First-principles data

With r²SCAN, we obtain for orthorhombic Ga4RhRu3 (Pmmm) a ΔHf of -0.45 eV atom⁻¹.

Calculations on monoclinic Ta3CeO9 (C2/m) with r2SCAN+U yield an electron effective mass along [010] of 0.45 m_0, a me* along a of 0.79 m_0 and an effective electron mass along c* of 10 m_0.

With r²SCAN, we obtain for monoclinic CuNiCa2 (P2_1/m) an energy width ΔE of the hyperbolic window of 0.00 eV and an average interband ε₂ between 800 and 2500 nm of 27.

With r²SCAN, we obtain for orthorhombic GaTi3C (Cmcm) a C 2p electron count per atom (filled states) of 3.4 and an occupied C 2p band centre relative to EF of -3.49 eV.

With r2SCAN+rVV10, we obtain for KAg2OsCl8 (P-1) a net spin moment of 0.00 μ_B/atom.

With r2SCAN+rVV10 shifted to the HSE06 gap, we obtain for AgPbUS4 (Imma) a refractive index at 589 nm for light polarized along a of 3.38, a b-axis refractive index at 589 nm of 3.56 and a nc(589 nm) of 3.90.

Calculations on rhombohedral ScPd3Cs2F12 (R-3m) with r²SCAN yield a volume of 17.6 A^3/atom.

With r2SCAN+rVV10, we obtain for Y6PtAs2Te3 (C2/m) an unscreened Drude plasma frequency ħω_p of 2.43 eV, a smallest principal value of unscreened ħω_p of 1.89 eV, a lowest plasmon frequency of 15.54 eV, a solar absorptance of an opaque sample of 63 %, a VLT (10 nm film) of 57 % and an energy width ΔE of the hyperbolic window of 0.00 eV.

Calculations on IrPd4Pt15 (P4/mmm) with r²SCAN yield a minimum iridium–platinum bond distance d_min of 2.75 Å, a minimum Pt–Pt interatomic distance of 2.75 Å and a minimum palladium–platinum bond distance d_min of 2.77 Å.

With r2SCAN+rVV10, we obtain for monoclinic Bi5La6Te (C2/m) a tellurium electric field gradient (Vzz) of 0.12 ×10²¹ V/m² and an EFG asymmetry parameter η at the Te site of 0.07.

With r²SCAN, we obtain for orthorhombic Fe2ScC2 (Fddd) a site-projected magnetic moment of Fe of 0.22 μ_B.

With r²SCAN, we obtain for hexagonal Ga6Mg2La (P6/mmm) a lanthanum electric field gradient (Vzz) of -0.40 ×10²¹ V/m², an EFG asymmetry parameter η at the La site of 0.00, a modulus of the lanthanum nuclear quadrupole coupling e²Qq/h of 2.01 MHz, a position of the highest-frequency peak in the lanthanum NQR spectrum of 0.430 MHz, a magnesium electric field gradient (Vzz) of 0.32 ×10²¹ V/m² and an EFG asymmetry parameter η at the Mg site of 0.00.